1. AgBaAs (P63/mmc), point defect Vac_As^{0}, 24-atom supercell: LAK (remark: doubtful: the moment doesn't fit the electron count, so bands are partly filled on this k-mesh) net spin magnetic moment per cell 0.556 μ_B, max. atomic spin moment ms 0.028 μ_B
2. CoBa2HgO4 (P4/mmm): WC density of states within about 0.4 eV of the Fermi energy 0.361 states/eV per atom, spin polarization near the Fermi level -52.31 %, max. atomic spin moment ms 1.649 μ_B
3. rock-salt yttrium phosphide, point defect Zr_Y, doped with 6.25% zirconium: r²SCAN density of states within about 0.4 eV of the Fermi energy 0.107 states/eV per atom
4. InBP2 (P3m1), (11-20) face, film thickness 7.2 Å: optB86b-vdW electron affinity 4.35 eV
5. AlScInYN4 (P2/m): PW91 (remark: doubtful: it includes the strain energy of another functional's geometry) ΔH_mix relative to Y2ScAlN4 (P2/m) and In2ScAlN4 (P2/m) -33.20 meV/atom
6. Si2CN4 (Aea2), (100) face, film thickness 5.5 Å: PBEsol electron affinity 2.89 eV
7. Ga3SbAs2 (P3m1), (11-20) face, film thickness 4.2 Å: PBE mean distance to the closest neighbouring atom 2.482 Å, z_max − z_min of the slab's atomic positions 2.976 Å, shortest interatomic distance d_min 2.444 Å
8. AlGa5P2As4 (Pm), point defect Al_P^{0} (next to 1 Al and 3 Ga), 24-atom supercell, referenced to the pure elements: PBE (remark: doubtful: it includes the strain energy of another functional's geometry) defect formation energy 2.91 eV
9. PtSn3Se8 (R-3m): HSE06@PBE theoretical bandgap 0.82 eV
10. AlGa2As3 (Imm2): MACE-MPA-0 (machine-learned potential) volume 23.5 Å³ per atom
11. LaTe3 (lanthanum tritelluride) (Cmcm), free-standing 2D crystal, layer number N = 1: PBE+D3(BJ) cleavage energy Ecl 0.52 J/m^2
12. BN (boron nitride) (P-6m2), free-standing 2D crystal, N = 4 layers: r2SCAN+rVV10 (remark: doubtful) electron affinity 1.22 eV; vs experimental value: BN (cubic, F-43m): electron affinity = -0.3 eV